Calculations on Cu2InGaO4 (space group P-3m1) with PBE yield a calculated lowest direct bandgap of 0.924 eV.
With HSE06+D3(BJ), we obtain for BaCaTi2O6 (space group P4/mmm, tetragonal) (+1.5% biaxial strain in the (001) plane) a calculated lowest direct bandgap of 3.510 eV.
Calculations on baddeleyite-type TiO2 with r2SCAN+rVV10 yield a calculated lowest direct bandgap of 2.614 eV. Measurements on TiO2 (anatase, I41/amd) find a smallest direct gap of 3.5 eV.
With r2SCAN+rVV10, we obtain for In2TeSe (space group R3m, rhombohedral) a calculated lowest direct bandgap of 0.361 eV.
With r2SCAN, we obtain for Mg5Se4Te (space group I-4m2, tetragonal) a calculated lowest direct bandgap of 2.685 eV.
Calculations on Y2O3 (space group P2_1/m, monoclinic) (-0.75% biaxial strain in the (010) plane) with PBE0@PBE yield a calculated lowest direct bandgap of 5.275 eV. When unstrained Y2O3 (Ia-3) is measured, the band gap is 5.6 eV (approximate).
With r2SCAN, we obtain for a sheet of ZrS2 a calculated lowest direct bandgap of 2.037 eV.
Calculations on CdGeO3 (space group R-3c, rhombohedral) (+2% biaxial strain in the (0001) plane) with HSE06@PBE yield a calculated lowest direct bandgap of 2.355 eV.
With PBEsol+D3(BJ), we obtain for In2GaN3 (space group P3m1, trigonal) (remark: doubtful: the gap is so narrow that the bands may be crossed or inverted) a calculated lowest direct bandgap of 0.022 eV.
Calculations on Cd4SeSTe2 (space group Pm) with HSE06 yield a calculated lowest direct bandgap of 0.706 eV.
With PBE, we obtain for PbZrO3 (space group Amm2, orthorhombic) (-1.6% biaxial strain in the (010) plane) a calculated lowest direct bandgap of 2.888 eV.
Calculations on SnZnO2 (space group P4mm, tetragonal) (at 4 GPa) with HSE06@PBE yield a calculated lowest direct bandgap of 1.559 eV.